Simulation summary

| Compound | Space group | Method | Result |
|---|---|---|---|
| trigonal Zr$_{6}$O | P-31m, no. 162 | r2SCAN | percent change of axes for 1 percent of volume (a) 0.34; percent change of axes for 1 percent of volume (c) 0.32 |
| CrB-type ScSi | - | r2SCAN | percent change of axes for 1 percent of volume (a) 0.36; percent change of axes for 1 percent of volume (b) 0.32; percent change of axes for 1 percent of volume (c) 0.31 |
| SrNi12B6 | R-3m | r2SCAN | percent change of axes for 1 percent of volume (a) 0.34; percent change of axes for 1 percent of volume (c) 0.32 |
| bulk Janus 3R-MoSeS | - | r2SCAN+rVV10 | percent change of axes for 1 percent of volume (a) 0.10; percent change of axes for 1 percent of volume (c) 0.80 |
| Mg2Sn2AsP3 | C2 | r2SCAN+rVV10 | percent change of axes for 1 percent of volume (a) 0.34; percent change of axes for 1 percent of volume (b) 0.34; percent change of axes for 1 percent of volume (c) 0.32 |
| monoclinic ScHf$_{5}$N$_{6}$ | C2/m, no. 12 | r2SCAN | percent change of axes for 1 percent of volume (a) 0.33; percent change of axes for 1 percent of volume (b) 0.34; percent change of axes for 1 percent of volume (c) 0.33 |
| LuVO3 | Pnma | r2SCAN+U | percent change of axes for 1 percent of volume (a) 0.22; percent change of axes for 1 percent of volume (b) 0.39; percent change of axes for 1 percent of volume (c) 0.39 |
| orthorhombic LaNi$_{2}$In | Pmma, no. 51 | r2SCAN | percent change of axes for 1 percent of volume (a) 0.38; percent change of axes for 1 percent of volume (b) 0.21; percent change of axes for 1 percent of volume (c) 0.41 |